DFT results

| formula | symmetry | case | functional | result |
|---|---|---|---|---|
| SrCaMgPAs | Cmc21, orthorhombic | +3.6% (100) biaxial strain, out-of-plane dimension fixed | r2SCAN meta-GGA | average electron effective mass 0.40 m0 |
| Rb2KAs | P63/mmc, hexagonal | +1% (0001) biaxial strain | WC | electronic density of states near the Fermi level (within about 0.2 eV) 0.682 states/eV per atom |
| Nb4HgAlC2 | P-6m2, hexagonal | - | BLYP | electronic density of states near the Fermi level (within about 0.2 eV) 0.407 states/eV per atom |
| Ge2Si5 | R3m, rhombohedral | - | GFN1-xTB (tight binding) | volume 23 Å3/atom |